Calculated properties

r²SCAN predicts that magnesium gallium selenide (MgGa2Se4) (space group Fd-3m, no. 227) (at the lattice parameters of MgSc2Se4) has a minimum optical phonon frequency ω_min at the Γ point (imaginary modes negative) of 53.95 cm-1. GGA-PBEsol predicts that Co4GeSi (space group P4/mmm) has a minimum optical phonon frequency ω_min at the Γ point (imaginary modes negative) of 107.1 cm-1. PET-OMat-S (machine-learned potential) predicts that AgTi (space group Pmma, no. 51) has a minimum optical phonon frequency ω_min at the Γ point (imaginary modes negative) of 89.60 cm-1. r²SCAN predicts that Na4P2Ra (space group R-3m, no. 166) has a minimum optical phonon frequency ω_min at the Γ point (imaginary modes negative) of 57.63 cm-1. PET-OMat-S (machine-learned potential) gives MgScRh (space group I4mm) a minimum optical phonon frequency ω_min at the Γ point (imaginary modes negative) of 172.4 cm-1. GGA-PBEsol predicts that Hg8SeTe7 (space group P3m1, no. 156) has a minimum optical phonon frequency ω_min at the Γ point (imaginary modes negative) of 12.04 cm-1. PET-OMAD-S (machine-learned potential) predicts that zinc silicon nitride (ZnSiN2) (space group I-42d, no. 122) has a minimum optical phonon frequency ω_min at the Γ point (imaginary modes negative) of 167.6 cm-1, a direction-averaged lattice contribution to the thermal conductivity at 300 K of 46.23 W/m·K, a phonon thermal conductivity κ_ph in the plane normal to c at 300 K of 45.94 W/m·K, a c-axis κ_lat at 300 K of 46.83 W/m·K and an average lattice thermal conductivity of the isotopically pure crystal at 300 K of 48.67 W/m·K. GGA-PBEsol gives Be4OSe3 (space group P-43m, no. 215) a minimum optical phonon frequency ω_min at the Γ point (imaginary modes negative) of 144.1 cm-1, an average electronic part of the relative permittivity of 6.162, a polarization-averaged long-wavelength refractive index of 2.482 and a birefringence (n_e − n_o) of 0.000. rVV10 predicts that copper(I) dicyanamide (CuC2N3) (space group Cmcm, no. 63) (-2% (001) biaxial strain) has a minimum optical phonon frequency ω_min at the Γ point (imaginary modes negative) of 10.31 cm-1. GGA-PBEsol predicts that IrSi5Ti2 (space group C222, no. 21) has a minimum optical phonon frequency ω_min at the Γ point (imaginary modes negative) of 115.5 cm-1, a λ_e-ph of 0.913 and an electron mean free path at 300 K of 2.461 nm. GGA-PBEsol gives Cd2O3Zn (space group Cc, no. 9) a minimum optical phonon frequency ω_min at the Γ point (imaginary modes negative) of 51.01 cm-1. MACE-MPA-0 (machine-learned potential) gives AlO6ScY2 (space group C2/m, no. 12) a minimum optical phonon frequency ω_min at the Γ point (imaginary modes negative) of -36.06 cm-1. GGA-PBEsol predicts that cinnabar-type CdTe (space group P3121) has a minimum optical phonon frequency ω_min at the Γ point (imaginary modes negative) of 14.37 cm-1. optB88-vdW gives Hg2SSe (space group I41/amd) (at 2 GPa) a minimum optical phonon frequency ω_min at the Γ point (imaginary modes negative) of 29.03 cm-1. GGA-PBEsol gives AgGaTe2 (space group I-42d) (-1.5% biaxial strain in the (110) plane) a minimum optical phonon frequency ω_min at the Γ point (imaginary modes negative) of 27.91 cm-1. rVV10 gives α-GeSe (space group Pnma) (-1% biaxial strain in the (001) plane) a minimum optical phonon frequency ω_min at the Γ point (imaginary modes negative) of 27.02 cm-1. GGA-PBEsol predicts that Cu2GaAlO2Se2 (space group C2) has a minimum optical phonon frequency ω_min at the Γ point (imaginary modes negative) of -79.58 cm-1. GGA-PBEsol gives AlAuLiY (space group F-43m, no. 216) a minimum optical phonon frequency ω_min at the Γ point (imaginary modes negative) of 142.5 cm-1 and a birefringence (n_e − n_o) of 0.000. GGA-PBEsol gives Ni3Ta (space group Pm-3n, no. 223) a minimum optical phonon frequency ω_min at the Γ point (imaginary modes negative) of 76.34 cm-1. GGA-PBEsol predicts that Na3TeF (space group Pm-3m) (-2.4% biaxial strain in the (001) plane, other dimensions held) has a minimum optical phonon frequency ω_min at the Γ point (imaginary modes negative) of 116.4 cm-1. GGA-PBEsol predicts that Al3PSb2 (space group P3m1, no. 156) (+1.6% uniaxial deformation along [0001]) has a minimum optical phonon frequency ω_min at the Γ point (imaginary modes negative) of 35.46 cm-1, a direction-averaged lattice contribution to the thermal conductivity at 300 K of 18.74 W/m·K, a phonon thermal conductivity κ_ph in the plane normal to c at 300 K of 21.27 W/m·K and an average lattice thermal conductivity of the isotopically pure crystal at 300 K of 18.99 W/m·K. r²SCAN predicts that Ag4EuSb2 (space group R-3m, no. 166) has a minimum optical phonon frequency ω_min at the Γ point (imaginary modes negative) of 47.73 cm-1. r²SCAN gives Sn2GeSi5 (space group R3m) a minimum optical phonon frequency ω_min at the Γ point (imaginary modes negative) of 47.21 cm-1. r²SCAN predicts that Pd4Se (space group P-421c) has a minimum optical phonon frequency ω_min at the Γ point (imaginary modes negative) of 64.27 cm-1. GGA-PBEsol gives InLuO8V2 (space group I-4m2, no. 119) a minimum optical phonon frequency ω_min at the Γ point (imaginary modes negative) of 60.94 cm-1. r²SCAN predicts that InGa5P5Sb (space group P3m1) (+2.4% biaxial strain in the (0001) plane, other dimensions held) has a minimum optical phonon frequency ω_min at the Γ point (imaginary modes negative) of 38.64 cm-1. SevenNet-0+D3(BJ) (machine-learned potential) predicts that AgGaMg2Se4 (space group I-42m, no. 121) has a minimum optical phonon frequency ω_min at the Γ point (imaginary modes negative) of 37.56 cm-1. PET-OMat-S (machine-learned potential) predicts that Co4Ge3Ti (space group I4/mmm, no. 139) has a minimum optical phonon frequency ω_min at the Γ point (imaginary modes negative) of 109.2 cm-1. GFN1-xTB (tight binding) gives AsGa4P2Sb (space group P-42m, no. 111) a minimum optical phonon frequency ω_min at the Γ point (imaginary modes negative) of 59.04 cm-1. rVV10 predicts that phosphorus pentafluoride (PF5) (space group P6_3/mmc, no. 194) (pressurized to 0.5 GPa) has a minimum optical phonon frequency ω_min at the Γ point (imaginary modes negative) of 39.27 cm-1. HSE06 predicts that Au5Ni (space group P4/mmm, no. 123) has a minimum optical phonon frequency ω_min at the Γ point (imaginary modes negative) of 46.74 cm-1. GGA-PBEsol gives Ga4PSb3 (space group P-4m2) a minimum optical phonon frequency ω_min at the Γ point (imaginary modes negative) of 46.46 cm-1, a direction-averaged lattice contribution to the thermal conductivity at 300 K of 15.46 W/m·K, a phonon thermal conductivity κ_ph in the plane normal to c at 300 K of 16.84 W/m·K, a c-axis κ_lat at 300 K of 12.70 W/m·K and an average lattice thermal conductivity of the isotopically pure crystal at 300 K of 15.73 W/m·K.